compound; symmetry; case; theory; remark; result
tetragonal Ba5Te3F4; P4/mmm; -; DFT (r2SCAN); -; calculated bandgap 1.88 eV
tetragonal BeLi2CO4; I-4; -; DFT (r2SCAN); -; enthalpy of formation -2.11 eV/atom
rhombohedral yttrium oxybromide (YOBr); R-3m; -; derived from G0W0 with the Bethe-Salpeter equation (from r²SCAN); -; calculated absolute difference between the optical band gap and 5.2 eV 0.30 eV
trigonal MoMn2O6; P312; -; r²SCAN+U; -; "ρ_calc 5.13 g cm⁻³; energy relative to the most stable decomposition products 64 meV atom⁻¹"
Sr3Fe2O6; Imm2; -; r²SCAN+U; the magnetic order is undecided; total magnetic moment per atom 0.73 Bohr magnetons per atom
tetragonal Mo2AgO6; P4/mmm; -; DFT (r2SCAN); -; enthalpy of formation -1.76 eV/atom
trigonal LuNaTe2; P-3m1; -; r²SCAN+rVV10; -; "K_0 35 GPa; shear modulus of elasticity 23 GPa; Young's modulus E 57 GPa"
hexagonal Co6HfCeB4; P6/mmm; no spin; DFT (r2SCAN); -; enthalpy of formation -0.40 eV/atom